We ran r2SCAN+rVV10 on AgICl [C2/m] and found that its plasma frequency is 0.45 eV, its rms Fermi velocity is 1.38 ×10⁵ m/s, its resistivity times mean free path is 362 ×10⁻¹⁶ Ω m², its lowest plasma frequency is 0.18 eV, its highest plasma frequency is 0.66 eV and its resistivity times mean free path along best axis is 186 ×10⁻¹⁶ Ω m².
When Zn2Ag7Mg3 [I4/mmm] is calculated with DFT (r2SCAN), the plasma frequency is 7.97 eV, the rms Fermi velocity is 12.2 ×10⁵ m/s, the resistivity times mean free path is 9.77 ×10⁻¹⁶ Ω m², the lowest plasma frequency is 7.86 eV, the highest plasma frequency is 8.02 eV and the resistivity times mean free path along best axis is 9.43 ×10⁻¹⁶ Ω m².
We ran DFT (r2SCAN) on ZrZnTe2 [Amm2] and found that its plasma frequency is 1.50 eV, its rms Fermi velocity is 4.08 ×10⁵ m/s, its resistivity times mean free path is 94.4 ×10⁻¹⁶ Ω m², its lowest plasma frequency is 1.25 eV, its highest plasma frequency is 1.80 eV and its resistivity times mean free path along best axis is 80.5 ×10⁻¹⁶ Ω m².
We ran DFT (r2SCAN) on CrHfSi [P-62m] and found that its plasma frequency is 2.93 eV, its rms Fermi velocity is 3.97 ×10⁵ m/s, its resistivity times mean free path is 23.4 ×10⁻¹⁶ Ω m², its lowest plasma frequency is 1.55 eV, its highest plasma frequency is 4.58 eV and its resistivity times mean free path along best axis is 9.81 ×10⁻¹⁶ Ω m².